Computed values

* (100)-oriented tetragonal ScGa3Al2 surface [P4/mmm]: r2SCAN meta-GGA surface energy σ 0.95 J/m²
* orthorhombic Ag2Co2Te5Se [Pmmn]: r2SCAN meta-GGA magnetization M 0.08 μB per atom
* KVTeO6 [P-31c]: r2SCAN meta-GGA formation energy per atom -1.83 eV per atom
* trigonal Ca6BeZn14Sb14 [P3], nonmagnetic calculation: HSEsol formation energy per atom -0.45 eV per atom
* SrAg15ZnGa8Al7Se32 [P-4]: HSEsol calculated band gap Eg 1.61 eV
* tetragonal Zn4TcN5 [I-4]: HSE06 hybrid DFT magnetization M 0.00 μB per atom
* (001)-oriented monoclinic La6NiCu2Ge3 surface [P21/m]: r2SCAN meta-GGA (remark: on (001), with the saddle 1.57 eV below the gas) r²SCAN barrier height Eb for dissociative chemisorption of gaseous N2 0.00 eV
* rhombohedral ZnGe(BO3)2 [R-3]: r2SCAN meta-GGA ε∞ (r2SCAN) 3.47
* KScGeO4 [Pnma]: HSE06 hybrid DFT calculated band gap Eg 5.47 eV
* (101)-oriented monoclinic Mn2Fe7Si3 surface [P21/m]: RPBE RPBE adsorption energy of N -0.89 eV
* NiCrO4 [Cmcm]: r2SCAN+rVV10 maximum on-site magnetic moment 1.56 Bohr magnetons, μ0M 0.00 T, energy change from FM to the most stable non-FM ordering -16 meV per magnetic atom
* orthorhombic Sr2Al2O5 [Ima2]: HSE06 hybrid DFT calculated minimum direct band gap 4.57 eV
* tetragonal Pb2WMoO8 [I-4]: QSGW calculated band gap Eg 5.04 eV
* hexagonal Zn2Ga2O5 [P63/mmc]: r2SCAN meta-GGA bulk modulus K 184 GPa
* monoclinic Sc2Hf5Zr3C5N5 [P2/c]: r2SCAN meta-GGA calculated band gap Eg 0.00 eV
* cubic LuPt7 [Fm-3m]: r2SCAN meta-GGA magnetization M 0.00 μB per atom
* BiGaSe3 [Ama2]: r2SCAN+rVV10 formation energy per atom -0.53 eV per atom
* rhombohedral Sc15WRu8OsPt7 [R3m]: r2SCAN meta-GGA calculated density 10.02 g/cm³, crystal binding energy relative to isolated atoms 6.10 eV per atom, Fermi-level density of states 0.347 per eV per atom
* Ti6ReOs4Bi [P4/mmm]: r2SCAN meta-GGA calculated density 12.37 g/cm³, ΔE vs. competing phases 106 meV/atom, crystal binding energy relative to isolated atoms 6.42 eV per atom, Fermi-level density of states 0.35 per eV per atom
* monoclinic HfTaO3N [P21/c]: r2SCAN meta-GGA elastic shear modulus 123 GPa, Young's modulus 318 GPa
* tetragonal NaLiAc2O2Te2 [P4/nmm]: HSE06 hybrid DFT calculated band gap Eg 3.03 eV
* orthorhombic Ti2BiO [Cmcm]: r2SCAN meta-GGA calculated density 7.47 g/cm³, ΔE vs. competing phases 158 meV/atom, crystal binding energy relative to isolated atoms 4.99 eV per atom, Fermi-level density of states 0.55 per eV per atom
* tetragonal CdMnTe2 [P-4m2], neutral tellurium monovacancy, Te-rich growth conditions: r2SCAN+rVV10 energy of formation 3.13 eV
* La2Cu(SeO3)4 [P21/c]: r2SCAN+U+rVV10 calculated density 4.82 g/cm³, ΔE vs. competing phases -13 meV/atom
* CaY3Sb4S12 [Pm]: r2SCAN+rVV10 formation energy per atom -1.25 eV per atom
* (001)-oriented orthorhombic indium(I) tetrafluoroborate surface [Pnma]: r2SCAN meta-GGA ionization potential 7.05 eV
* rhombohedral BiMg2ScO6 [R3]: r2SCAN meta-GGA calculated band gap Eg 2.57 eV
* (010)-oriented triclinic ZrNb2Cl6 surface [P-1]: r2SCAN+rVV10 ionization potential 4.90 eV
* Ba3GeI2 [C2/m]: r2SCAN+rVV10 formation energy per atom -1.44 eV per atom
* rhombohedral HgSbAs [R3m]: r2SCAN+D4 calculated density 7.35 g/cm³, ΔE vs. competing phases 62 meV/atom, Fermi-level density of states 0.10 per eV per atom
* monoclinic tin niobate [C2/c]: r2SCAN meta-GGA area-averaged γ of the equilibrium crystal shape (ECS) 0.62 J/m², relative area of the most exposed facet family in the Wulff construction 38 %, flatness of the Wulff polyhedron 1.48, elongation ratio of the Wulff shape 1.16, sphericity (Wulff construction) 0.88, formation energy at a particle size of 5 nm -2.518 eV per atom
* trigonal TiNbC [P3m1]: r2SCAN meta-GGA mean atomic volume 13.6 Å³/atom